DFT results

With r2SCAN with half a core hole, we obtain for an O atom (neighbours Ga at 1.85 Å (which has 4 O), Zn at 1.94 Å (5 O), In at 2.13 Å (6 O)) in a-InGaZnO₄ (low density, 5.53 g/cc) (quenched sample no. 1, free of defects, convolved with a 1 eV broadening function, energies calibrated on the observed peak of ZnO) (remark: not checked against measurements; a learned potential made the glass) a X-ray absorption cross-section σ at O K-edge peak 1 of 2 of 0.98 Mb and a maximum cross-section σ_max of O K-edge absorption peak 2 of 2 of 1.07 Mb.